Calculated properties

| compound | symmetry | measured | method | result |
|---|---|---|---|---|
| Mg3SiO4F2 | Pnma | refractive index 1.573 (norbergite, at 589 nm) | r2SCAN shifted to the HSE06 gap | refractive index na at 589 nm 1.55; n (E ∥ b, λ = 589 nm) 1.55; index of refraction along c at a wavelength of 589 nm 1.57 |
| orthorhombic RbTb2Ag3Te5 | Cmcm, no. 63 | - | r2SCAN+rVV10 shifted to the HSE06 gap | refractive index na at 589 nm 3.63; n (E ∥ b, λ = 589 nm) 3.44; index of refraction along c at a wavelength of 589 nm 3.72 |
| rhombohedral Na3CuSe2 | R-3c, no. 167 | - | r2SCAN+rVV10 shifted to the HSE06 gap | n(E ⊥ c) at 589 nm 2.03; index of refraction along c at a wavelength of 589 nm 2.30 |
| Zn3GaRhO6 | R3m | - | r2SCAN shifted to the HSE06 gap | n(E ⊥ c) at 589 nm 2.23; index of refraction along c at a wavelength of 589 nm 2.08 |
| orthorhombic Li2Si2O5 | Pbcn, no. 60 | Li2Si2O5 (phase not stated): refractive index 1.55 | r2SCAN shifted to the HSE06 gap | refractive index na at 589 nm 1.55; n (E ∥ b, λ = 589 nm) 1.55; index of refraction along c at a wavelength of 589 nm 1.56 |
| hexagonal Pr3NbO4Cl6 | P6_3/m, no. 176 | - | r2SCAN shifted to the HSE06 gap | n(E ⊥ c) at 589 nm 2.00; index of refraction along c at a wavelength of 589 nm 2.06 |
| monoclinic RbRuS2 | C2/c, no. 15 | - | r2SCAN+rVV10 shifted to the HSE06 gap | 589 nm index of refraction with vibration direction approximately normal to (100) 2.09; n (E ∥ b, λ = 589 nm) 2.36; principal index of refraction at λ = 589 nm with vibration direction 9° from c 3.43 |
| tetragonal Tl2AsOF5 | I4mm, no. 107 | - | r2SCAN+rVV10 shifted to the HSE06 gap | n(E ⊥ c) at 589 nm 1.80; index of refraction along c at a wavelength of 589 nm 1.76 |
| triclinic K2Pu3O8(SeO3)2 | P-1, no. 2 | - | r2SCAN shifted to the HSE06 gap | principal index of refraction at λ = 589 nm with vibration direction 6° from c 1.92; RI at 589 nm (vibration direction 41° from b) 2.00; refractive index at 589 nm in a direction 22° from the a axis 2.07 |
| monoclinic LiPbLaSe3 | P2_1/m, no. 11 | - | r2SCAN+rVV10 shifted to the HSE06 gap | refractive index at 589 nm in a direction 35° from the a axis 3.11; n (E ∥ b, λ = 589 nm) 3.12; principal index of refraction at λ = 589 nm with vibration direction 24° from c 3.21 |
| triclinic C24H16Cl4I2N4O4Ru2 | P-1, no. 2 | - | r2SCAN+rVV10 shifted to the HSE06 gap | principal index of refraction at λ = 589 nm with vibration direction 39° from c 1.77; refractive index at 589 nm in a direction 30° from the a axis 2.09; n(589 nm, E nearly ⊥ ac) 2.26 |
| rhombohedral K4BiSc3O8 | R-3m, no. 166 | - | r2SCAN shifted to the HSE06 gap | n(E ⊥ c) at 589 nm 2.08; index of refraction along c at a wavelength of 589 nm 1.95 |
| monoclinic RbHgMnCl5 | C2/c, no. 15 | - | r2SCAN+U+rVV10 shifted to the HSE06 gap | 589 nm index of refraction with vibration direction approximately normal to (100) 1.81; n (E ∥ b, λ = 589 nm) 1.85; principal index of refraction at λ = 589 nm with vibration direction 3° from c 1.90 |
| tetragonal CrRhSbO6 | P4_2nm, no. 102 | - | r2SCAN+U shifted to the HSE06 gap | n(E ⊥ c) at 589 nm 2.04; index of refraction along c at a wavelength of 589 nm 2.06 |
| tetragonal Cd2SiTe4 | I-42m, no. 121 | - | r2SCAN+rVV10 shifted to the HSE06 gap | n(E ⊥ c) at 589 nm 3.08; index of refraction along c at a wavelength of 589 nm 3.02 |
| rhombohedral K3USb3Se8 | R-3m, no. 166 | - | r2SCAN+rVV10 shifted to the HSE06 gap | n(E ⊥ c) at 589 nm 3.42; index of refraction along c at a wavelength of 589 nm 2.79 |
| HgNiO2 | R-3m | - | r2SCAN+U shifted to the HSE06 gap | n(E ⊥ c) at 589 nm 2.52; index of refraction along c at a wavelength of 589 nm 3.02 |
| orthorhombic Ba4PoSe3 | Pmmm, no. 47 | - | r2SCAN shifted to the HSE06 gap with spin–orbit coupling | refractive index na at 589 nm 2.56; n (E ∥ b, λ = 589 nm) 2.53; index of refraction along c at a wavelength of 589 nm 2.56 |
| monoclinic BiBrCl2 | Cm, no. 8 | - | r2SCAN shifted to the HSE06 gap with spin–orbit coupling | principal index of refraction at λ = 589 nm with vibration direction 38° from c 2.29; n (E ∥ b, λ = 589 nm) 2.36; refractive index at 589 nm in a direction 17° from the a axis 2.43 |
| monoclinic SmO(OH) | P2_1/m, no. 11 | - | r2SCAN shifted to the HSE06 gap | refractive index at 589 nm normal to the ab plane 1.84; n (E ∥ b, λ = 589 nm) 1.90; refractive index na at 589 nm 1.90 |
| triclinic Sr3Ga8Ti3O20 | P-1, no. 2 | - | r2SCAN+U shifted to the HSE06 gap | refractive index at 589 nm in a direction 35° from the a axis 1.06; RI at 589 nm (vibration direction 37° from b) 1.87; RI at 589 nm (vibration direction 54° from b) 1.98 |
| monoclinic CsK2BAs2 | C2/c, no. 15 | - | r2SCAN+rVV10 shifted to the HSE06 gap | principal index of refraction at λ = 589 nm with vibration direction 42° from c 2.12; n (E ∥ b, λ = 589 nm) 2.13; refractive index at 589 nm in a direction 22° from the a axis 3.25 |
| VO2 | P21/c | VO2 (phase not stated): refractive index 2.03 (at 1550 nm, metallic phase, above transition) | r2SCAN+U shifted to the HSE06 gap | refractive index at 589 nm in a direction 31° from the a axis 2.99; n (E ∥ b, λ = 589 nm) 3.26; principal index of refraction at λ = 589 nm with vibration direction 31° from c 3.69 |
| monoclinic SrIBr2 | C2/m, no. 12 | - | r2SCAN+rVV10 shifted to the HSE06 gap | n (E ∥ b, λ = 589 nm) 1.72; refractive index at 589 nm in a direction 20° from the a axis 1.73; principal index of refraction at λ = 589 nm with vibration direction 41° from c 2.32 |
| monoclinic BaV2MoO8 | C2/m, no. 12 | - | r2SCAN+U shifted to the HSE06 gap | principal index of refraction at λ = 589 nm with vibration direction 12° from c 2.36; n (E ∥ b, λ = 589 nm) 2.45; refractive index at 589 nm in a direction 13° from the a axis 2.56 |
| monoclinic Li5AlS4 | P2_1/m, no. 11 | - | r2SCAN shifted to the HSE06 gap | principal index of refraction at λ = 589 nm with vibration direction 3° from c 2.07; n (E ∥ b, λ = 589 nm) 2.07; 589 nm index of refraction with vibration direction approximately normal to (100) 2.11 |
| BaMgCrF7 | P21/c | - | r2SCAN+U shifted to the HSE06 gap | refractive index at 589 nm in a direction 32° from the a axis 1.52; n (E ∥ b, λ = 589 nm) 1.53; principal index of refraction at λ = 589 nm with vibration direction 35° from c 1.53 |
| K2CaSnTe4 | I-42m | - | r2SCAN+rVV10 shifted to the HSE06 gap | n(E ⊥ c) at 589 nm 2.85; index of refraction along c at a wavelength of 589 nm 3.03 |
| trigonal Cs3Cd2PaO6 | P-3m1, no. 164 | - | r2SCAN shifted to the HSE06 gap | n(E ⊥ c) at 589 nm 1.92; index of refraction along c at a wavelength of 589 nm 1.87 |
| trigonal NaMgSnCl6 | P-31c, no. 163 | - | r2SCAN+rVV10 shifted to the HSE06 gap | n(E ⊥ c) at 589 nm 1.92; index of refraction along c at a wavelength of 589 nm 1.87 |
| monoclinic K3AuSe13 | P2/c, no. 13 | - | r2SCAN+rVV10 shifted to the HSE06 gap | n (E ∥ b, λ = 589 nm) 2.87; principal index of refraction at λ = 589 nm with vibration direction 23° from c 3.49; refractive index at 589 nm in a direction 27° from the a axis 3.72 |
| rhombohedral Li2InSbBr6 | R-3, no. 148 | - | r2SCAN+rVV10 shifted to the HSE06 gap | n(E ⊥ c) at 589 nm 2.37; index of refraction along c at a wavelength of 589 nm 2.45 |